Simulation summary

In₃Pt₂NiSc₃ (P-62m) was studied in r2SCAN, where its occupation n_3d per Sc atom equals 1.8, its occupied Sc 3d band center relative to the Fermi level equals -2.19 eV, its occupation n_3d per Ni atom equals 8.9, its occupied Ni 3d band center relative to the Fermi level equals -1.66 eV, its occupation n_5d per Pt atom equals 9.0 and its occupied Pt 5d band center relative to the Fermi level equals -3.51 eV.
Within r2SCAN+U, MgV3(SO4)6 (P1) is found to have a magnetisation μ_0M of 0.13 T.
Within r2SCAN+U+rVV10, TiInK₂Br₆ (P-1) is found to have an energy above the convex hull of 39 meV per atom and a D_calc of 3.60 g/cc.
AuAg₂Ba₃ (Cmmm) was studied in r2SCAN, where its mean atoms-in-molecules (AIM) charge on Ba equals 1.17 e, its mean atoms-in-molecules (AIM) charge on Ag equals -1.07 e and its mean atoms-in-molecules (AIM) charge on Au equals -1.35 e.